Calculated properties

According to r²SCAN+rVV10, Ag4Se (P-1) has a net magnetic moment of 0.00 μB/atom.
At the r2SCAN meta-GGA level, ScNi4Si3 (#38) shows a net magnetic moment of 0.00 μB/atom.
According to HSEsol, NiSbAs (#9) has a net magnetic moment of 0.00 μB/atom.
At the r²SCAN+rVV10 level, Ba2Mn2ZnAs2Te2 (#115) shows a net magnetic moment of 0.00 μB/atom.
According to r2SCAN meta-GGA, Ag2HfO3 (P212121) has a net magnetic moment of 0.00 μB/atom.
At the r²SCAN+rVV10 level, TaO2(NO3) (#62) shows a net magnetic moment of 0.00 μB/atom.
At the r2SCAN meta-GGA level, Ti3Fe5Co4Si4 (#225) shows a net magnetic moment of 0.00 μB/atom.
At the r2SCAN meta-GGA level, MnTiN2 (#186) shows a net magnetic moment of 0.00 μB/atom.
At the SCAN level, β-SrBr2 (#225) shows a net magnetic moment of 0.00 μB/atom.
According to r²SCAN+U, FeVO4 (Pc) has a net magnetic moment of 0.00 μB/atom.
At the r2SCAN meta-GGA level, K4MnGa3O8(OH)4 (#81) shows a net magnetic moment of 0.00 μB/atom.
At the r2SCAN meta-GGA level, GaRuNbO6 (#149) shows a net magnetic moment of 0.00 μB/atom.
According to r2SCAN meta-GGA, CuI (#84) has a net magnetic moment of 0.00 μB/atom.
According to r2SCAN meta-GGA, NiMoN2 (R3m) has a net magnetic moment of 0.00 μB/atom.
According to r2SCAN meta-GGA, ordered AuGa1.5Al0.5 (#20) has a net magnetic moment of 0.00 μB/atom.
At the r2SCAN meta-GGA level, BaV2Sb2 (#139) (remark: the magnetic order is undecided) shows a net magnetic moment of 1.20 μB/atom.
According to r2SCAN meta-GGA, SrLa3SbSe4 (#12) has a net magnetic moment of 0.00 μB/atom.
At the r2SCAN meta-GGA level, Mn2Hf3MoN3 (#129) (remark: the magnetic order is undecided) shows a net magnetic moment of 0.10 μB/atom.
According to r²SCAN+rVV10, Bi2MnSnS6 (#31) has a net magnetic moment of 0.00 μB/atom.
According to r2SCAN meta-GGA, ordered WGe0.5Si1.5 (#51) has a net magnetic moment of 0.00 μB/atom.
According to r2SCAN meta-GGA, LiCl (P63mc) has a net magnetic moment of 0.00 μB/atom.
According to r2SCAN meta-GGA, V2NiCu (#11) has a net magnetic moment of 0.03 μB/atom.
At the HSEsol level, Li4BeSe3 (#88) shows a net magnetic moment of 0.00 μB/atom.
At the r²SCAN+U level, PbNiO(BO3) (#62) shows a net magnetic moment of 0.14 μB/atom.